Relaxed structures from a DFT study of a free-standing (001) film of 6 cation layers cut from polar orthorhombic (Pca21) Hf0.5Zr0.5O2; polar axis c, Hf and Zr in alternate planes, at +1.5% biaxial strain, bare, faces named by its polarization as cut

They can include metastable forms, forms that only their symmetry keeps from distorting, and reference structures, such as a clean host or a free molecule. Many lattices were held, and may come from another functional. Learned potentials proposed many of the starting structures, and made any amorphous part.

A film (6 Hf, 24 O and 6 Zr atoms), relaxed in r2SCAN+rVV10:
36
Lattice="5.1137 0 0 -0.0016 5.3276 0 0 0 29.1" pbc="T T F"
O 3.664 3.73 7.008
O 0.869 0.963 7.402
Hf 2.452 5.001 7.938
Zr 4.803 2.41 8.129
O 1.201 3.657 8.617
O 3.225 1.278 9.045
O 3.541 4.088 9.572
O 0.366 1.75 10.135
Zr 2.059 2.896 10.478
Hf 4.322 0.235 10.836
O 0.882 4.421 11.177
O 2.752 1.333 11.773
O 3.195 3.938 12.114
O 5.056 0.867 12.76
Hf 1.664 5.083 13.054
Zr 3.892 2.418 13.446
O 0.496 3.538 13.734
O 2.325 1.272 14.402
O 2.785 4.054 14.698
O 4.614 1.788 15.366
Zr 1.219 2.908 15.654
Hf 3.447 0.243 16.046
O 0.055 4.459 16.34
O 1.915 1.388 16.986
O 2.358 3.993 17.327
O 4.229 0.905 17.923
Hf 0.789 5.09 18.264
Zr 3.052 2.43 18.622
O 4.744 3.576 18.965
O 1.569 1.238 19.528
O 1.886 4.047 20.055
O 3.91 1.669 20.483
Zr 0.307 2.916 20.971
Hf 2.659 0.324 21.162
O 4.241 4.362 21.698
O 1.447 1.596 22.092

A film (6 Hf, 24 O and 6 Zr atoms), relaxed in r2SCAN+rVV10:
36
Lattice="5.1137 0 0 -0.0016 5.3276 0 0 0 29.1" pbc="T T F"
O 2.722 2.617 7.007
O 0.253 5.097 7.272
Hf 1.523 1.321 7.907
Zr 4.04 3.837 8.072
O 2.783 5.325 8.637
O 5.108 2.185 8.981
O 2.491 2.383 9.587
O 4.827 4.578 9.976
Hf 3.617 0.881 10.448
Zr 1.046 3.275 10.796
O 2.282 4.91 11.245
O 0.002 1.626 11.719
O 2.586 1.979 12.135
O 0.292 4.062 12.636
Hf 1.499 0.406 13.043
Zr 4.048 2.757 13.445
O 2.84 4.431 13.853
O 0.009 1.126 14.365
O 2.541 1.504 14.729
O 4.806 3.561 15.271
Hf 3.615 5.236 15.656
Zr 1.06 2.259 16.062
O 2.271 3.939 16.477
O 5.093 0.649 16.964
O 2.564 1.007 17.372
O 0.304 3.073 17.885
Hf 1.509 4.723 18.3
Zr 4.056 1.768 18.662
O 2.851 3.436 19.118
O 0.05 0.232 19.519
O 2.544 0.47 20.108
O 4.881 2.662 20.49
Hf 3.633 4.171 20.981
Zr 1.036 1.352 21.245
O 2.312 2.947 21.826
O 4.894 0.058 22.093
